First-principles data

DFT (PBEsol) predicts that Hf substituting for Bi (site 2 of 2) in Y3BiO7 (space group P-1) (1 in 4) (remark: doubtful) has a calculated maximum bandgap in the neighbourhood of the Fermi energy of 1.746 eV.